Q: What does HSE06 on r²SCAN geometries give for cleavage along the (001) plane of silicon(IV) oxide (P4₁2₁2) (α-cristobalite structure, cut between atomic planes 0.79 Å apart, with O outermost on both sides, reconstructed in a cell of 4.97 × 9.94 Å) (remark: not checked against measurements; may depend on the slab's thickness; the slab may have begun to change phase, so it may depend on the thickness)?
A: The relaxed W_sep (two-surface total, lowest-energy r2SCAN geometry found) is 1.552 J m-2.

Task: estimate the transition-state theory on RPBE with r²SCAN+rVV10's prefactor result for Mn_1 on Cu(110) (remark: the same calculation in r2SCAN+rVV10 missed its lab check on barriers; the prefactor is assumed, and may be tenfold off).
Answer: atomic exchange rate per path, adatom with surface atom, at 25 °C 1.3e+09 s⁻¹, atomic exchange rate per path, adatom with surface atom, at 100 °C 5.8e+09 s⁻¹, atomic exchange rate per path, adatom with surface atom, at 250 °C 3.1e+10 s⁻¹ and atomic exchange rate per path, adatom with surface atom, at 400 °C 7.7e+10 s⁻¹

Q: What does dielectric-dependent range-separated hybrid r²SCAN give for F_Se in free-standing puckered monolayer SnSe (remark: one charge is never the lowest in HSE06 (negative U); such values missed their lab check)?
A: The charge-state transition level (0/+) referenced to the VBM is 1.48 eV, the charge-state transition level (0/+) under the CBM is 0.71 eV, the absolute (+1/0) transition level (vacuum level = 0) is -3.60 eV, the charge-state transition level (-/0) referenced to the VBM is 1.25 eV, the charge-state transition level (-/0) under the CBM is 0.94 eV and the absolute (0/-1) transition level (vacuum level = 0) is -3.83 eV.

Q: What does transition-state theory on HSE06-D3(BJ)//r²SCAN+rVV10 give for the reaction N-H* + N-ZnEt* → (N)2Zn* + C2H6 (later ligand exchange; following N-H* + ZnEt2 → N-ZnEt* + C2H6; the grafted Zn is bonded to one N and one NH2 of the surface) on β-Si3N4(0001) with 6.0 NH2 and 6.0 NH per nm² (1.50 nm² cell) (remark: r2SCAN+rVV10 missed its lab check on barriers; a lower path may exist; may be largely strain)?
A: The log₁₀ k at 100 °C (barrier crossing, k in s⁻¹) is -10.1, the log₁₀ k at 200 °C (barrier crossing, k in s⁻¹) is -5.2, the log₁₀ k at 300 °C (barrier crossing, k in s⁻¹) is -2.0 and the log₁₀ k at 400 °C (barrier crossing, k in s⁻¹) is 0.2.

Q: What does rev-vdW-DF2 give for MoBr4 adsorbed on Si-terminated tetragonal MoSi2(112) precovered with 7.3 H per nm² (1.24 nm² cell) (remark: the surface itself rearranges; the layer rearranges into a higher form than its reference, and a lower one may exist)?
A: The minimum bond length from adsorbed-species molybdenum to surface silicon is 2.41 angstrom, the shortest Mo(adsorbate)–Mo(surface) bond length is 3.27 angstrom, the minimum bond length from adsorbed-species bromine to surface silicon is 2.44 angstrom and the longest intra-adsorbate Mo-Br bond length is 2.79 angstrom.

Task: estimate the LDA result for t-Hf₀.₂₅Zr₀.₇₅O₂:Al (P42/nmc) with 12.5% Al on the cation sublattice and 3.12% charge-compensating V_O on the O sublattice (fully relaxed, single Zr₂₁Hf₇Al₄O₆₂ SQS) (remark: not checked against measurements; the tetragonal cell is distorted, and is tetragonal only on average).
Answer: short lattice constant of the pseudocubic cell 4.994 angstrom, intermediate-length cell edge in the pseudocubic setting 5.023 angstrom and largest pseudocubic lattice parameter 5.085 angstrom

Q: What does HSE06 give for a substitutional Cl atom in carbon (Fd3̄m) (μ_tot(q = 0) = 3 μB, μ_tot(q = -1) = 2 μB) (remark: the spin is unsure; such values missed their lab check)?
A: The relaxation energy in charge state 0, from the equilibrium geometry of charge state -1 is 0.44 eV, the S (q = 0, from the q = -1 geometry) is 8.1, the effective phonon frequency ħΩ for charge state 0 in the 0/-1 configuration coordinate diagram is 55 meV, the relaxation energy in charge state -1, from the equilibrium geometry of charge state 0 is 0.46 eV, the S (q = -1, from the q = 0 geometry) is 7.5 and the effective phonon frequency ħΩ for charge state -1 in the 0/-1 configuration coordinate diagram is 61 meV.

Task: estimate the DD-r²SCAN result for a complex of an As vacancy and Te incorporated on the As sublattice in ZB gallium monoarsenide (μ_tot(q = +1) = 1 μB, μ_tot(q = 0) = 0 μB) (remark: one charge is never the lowest (negative U); such values missed their lab check).
Answer: relaxation energy in charge state 0, from the equilibrium geometry of charge state +1 0.50 eV

Q: What does r2SCAN give for an interstitial W atom in hydrogenated amorphous silicon containing 10 at.% hydrogen (most stable site in each amorphous cell, cell-averaged) (remark: not checked against measurements; a learned potential made the glass; charge or spin leaves the guest in some cells; an electronic state is unsure)?
A: The charge-state transition level (+/2+) referenced to the VBM is 0.01 eV.

Task: estimate the PBEsol ΔSCF on r²SCAN+rVV10 geometries result for a surface Zn atom (bonded to 2 F and O, and to Cl of the adsorbate; 1.2 Å below the adsorbate-free surface's top heavy atom) beside reacted TaCl5 (split into Cl4Ta (on F, O and Zn) and Cl (on Zn)) on fluorinated ZnO(101̄0) surface of wurtzite, 11.9 F per nm² (at a coverage of 0.75/nm²) (remark: its lab check passed, but had no case like this; the surface is metastable, as it has a lower form; other products may be lower).
Answer: ΔE_B(Zn 2p3/2) relative to the substrate line 0.43 eV

Q: What does HSE06 give for a complex of P incorporated on the Si sublattice and Al incorporated on the Si sublattice in zircon (ZrSiO₄) (lowest formation energy configuration for each q) (remark: the supercell may bias an open shell's anisotropy; not checked against measurements)?
A: The algebraically smallest eigenvalue of P_ij, the elastic dipole tensor, in the +1 charge state with E_F at the valence-band edge (positive if the crystal expands) is 1.3 eV, the elastic dipole P_mid (intermediate eigenvalue, positive for outward expansion of the crystal), charge +1, E_F = VBM is 6.2 eV and the highest principal component of the elastic dipole tensor, P_max (charge state +1, Fermi level at the valence band maximum, positive for expansion of the host) is 8.5 eV.

Q: What does r2SCAN give for Fe incorporated on the Nb sublattice in niobium trialuminide (I4/mmm)?
A: The Bader charge on Fe is -0.78 e, the μ(Fe) is 2.28 μ_B, the relaxation volume is -5.5 Å^3 and the nearest Fe–Al separation is 2.65 angstrom.

Task: estimate the r2SCAN result for an O atom (bonded to 1 In, 2 Ga and 1 Zn; to 1 In, 1 Ga and 1 Zn without the defect; 3.27 Å from the defect) at an O vacancy holding one H (charge +1; as H on metal; the missing O was bonded to 2 Ga and 1 Zn; nearest metals Ga at 1.8 Å, Zn at 2.0 Å, Ga at 2.8 Å, Zn at 3.3 Å and Ga at 3.5 Å) in non-crystalline In–Ga–Zn oxide with [In]:[Ga]:[Zn] = 1:3:2 (remark: not checked against measurements; a learned potential made the glass; includes a lasting rearrangement of the glass; without the cell's charged background, about 0.2 eV higher per unit of positive charge; with the core hole its sign may differ).
Answer: ΔE_B(O 1s, initial state) with respect to the pristine-film O average 0.23 eV and initial-state ΔBE(O 1s) vs. the same atom without the defect 0.13 eV

Q: What does HSE06 give for Sr incorporated on the Hf sublattice in ferroelectric orthorhombic hafnium(IV) oxide (μ_tot(q = +1) = 1 μB, μ_tot(q = 0) = 0 μB) (remark: the same atoms are lower as another defect; from an extrapolated curve; such barriers missed their lab check, and real ones can be far lower)?
A: The E_b,p (classical, CC diagram, q = 0 before capture) is 0.05 eV and the Marcus barrier height for hole trapping at the defect with charge 0 is 0.06 eV.

Task: estimate the r²SCAN+rVV10//rev-vdW-DF2 result for SiH4 adsorbed on Si-terminated CoSi2(111) precovered with 2.7 Me-amd per nm² (1.49 nm² cell, Me-amd: N,N'-dimethylacetamidinate) (remark: the same calculation in rev-vdW-DF2 missed its lab check on clean surfaces; the layer rearranges into a lower form than its reference; the layer has a lower arrangement that the search missed).
Answer: adsorption energy E_ads (negative = bound) -0.43 eV

Task: estimate the ωB97M-V/SMD//B3LYP-D4 result for transition state 2 in the H₃PO₄-induced rupture of the Si-O bond in Si(CH₃)F₂-OSiH₃ (cluster representing a low-k organosilicate) in water (3 further explicit waters, etchant at 1 mol/L, associative path; at this point: H transfer).
Answer: Wiberg index of the scissile Si–O bond to the leaving group 0.45, IAO partial charge of the central Si 1.88 e and IAO partial charge of the leaving oxygen atom -0.93 e

Q: What does r2SCAN give for an O atom (bonded to 1 In and 2 Ga; 3.57 Å from the defect) at an O vacancy (charge +2; the missing O was bonded to 1 In and 2 Ga; nearest metals Ga at 2.1 Å, In at 2.1 Å, Ga at 2.6 Å, Ga at 3.0 Å and In at 3.5 Å) in amorphous In-Ga-Zn oxide (In:Ga:Zn = 1:4:1) (remark: such values missed their lab check; a learned potential made the glass)?
A: The C_Q(¹⁷O) is 4.55 MHz and the quadrupole asymmetry parameter η is 0.69.

Q: What does r²SCAN+rVV10 give for a (0 0 1) slab of tin(II) oxide (P4/nmm) (litharge structure, 19.1 Å slab, relaxed in the 1×1 cell, cut between atomic planes 2.48 Å apart, with Sn outermost on both sides, for the outermost Sn atom)?
A: The outward displacement from the ideal bulk position is 0.02 angstrom, the in-plane shift Δr_∥ from the bulk lattice site is 0.00 angstrom, the partial charge from Bader analysis is 1.34 e and the nearest Sn–O separation is 2.225 angstrom.

Q: What does r²SCAN+rVV10//rev-vdW-DF2 give for the reaction of adsorbed H₂O with adsorbed Cl to give adsorbed HCl and adsorbed OH on Mo(110) pre-covered with 8.9 Cl atoms per nm² (supercell area of 1.12 nm²) (remark: the same calculation in rev-vdW-DF2 missed its lab check on clean surfaces' barriers; the layer rearranges into a higher form than its reference, and a lower one may exist; it binds differently on the clean surface; the clean surface's value is doubtful)?
A: The transition-state destabilization relative to the clean surface, both energies referenced to the gas (positive = less stable) is 1.24 eV.

Q: What does r²SCAN molecular dynamics give for a recoiling Al atom in AlF3 (α-AlF3 structure, bonded to 6 F, 176-atom cell at 0 K, kicked along [-0.28 1 -0.72 -0.28], 24° from pointing at a bonded neighbour, on a line that passes 0.8 Å from the F atom 1.6 Å ahead) (remark: not checked against measurements; a lower window of damage may have been missed; from the kinematics of one head-on collision with a free atom)?
A: The lowest H ion impact energy that can deliver the threshold recoil for any residual damage is 510 eV, the lowest He ion impact energy that can deliver the threshold recoil for any residual damage is 157 eV, the lowest B ion impact energy that can deliver the threshold recoil for any residual damage is 86.7 eV, the lowest F ion impact energy that can deliver the threshold recoil for any residual damage is 73.0 eV, the lowest Ar ion impact energy that can deliver the threshold recoil for any residual damage is 73.6 eV and the lowest As ion impact energy that can deliver the threshold recoil for any residual damage is 90.9 eV.

Task: estimate the r²SCAN+rVV10 result for the reaction Ga(CH3)3(g) → Ga(CH3)2* + CH3* (dissociative adsorption; Ga(CH3)2 goes to the N atom and CH3 to the Al atom) at two top atoms that face each other across a trough (bare Al and bare N) on clean (101̄0) face of AlN (1.23 nm² supercell) (remark: this method missed its lab check on barriers; a higher saddle may lie on the way; the saddle covers only a later part of the step; the saddle covers only part of the step; the saddle may be that of another motion).
Answer: reverse barrier height E_b,rev 0.50 eV

Task: estimate the r2SCAN result for an O atom (bonded to 3 Ga at 1.80 to 1.92 Å) in amorphous Ga2O3 (defect-free, quenched sample 5) (remark: such values missed their lab check; a learned potential made the glass).
Answer: C_Q(¹⁷O) 4.89 MHz and quadrupole asymmetry parameter η 0.27

Task: estimate the optB88-vdW//rev-vdW-DF2 result for WCl₆* on Si-terminated tetragonal WSi₂(112) with H* preadsorbed at 7.2 nm⁻² (supercell area of 1.24 nm²) (remark: the same calculation in rev-vdW-DF2 missed its lab check on clean surfaces; the layer rearranges into a higher form than its reference, and a lower one may exist; a ligand has nearly left the adsorbed molecule; an adsorbed state may be short-lived).
Answer: weakening of adsorption relative to the clean surface (positive if weaker) 0.45 eV

Task: estimate the r2SCAN result for F diffusion along the coincidence interface of Cu(111) with Ru(0001) (13:12 coincidence cell, rotation angle 16.1°, Ru strained by -2.7% and -2.7%) (remark: this method missed its lab check; an idealized interface).
Answer: migration energy of the substitutional fluorine–copper vacancy complex along [1̄01] 1.28 eV, migration energy of the substitutional fluorine–copper vacancy complex along [12̄1] 1.28 eV, interstitial F E_m ∥ [1̄01] 0.63 eV and interstitial F E_m ∥ [12̄1] 0.63 eV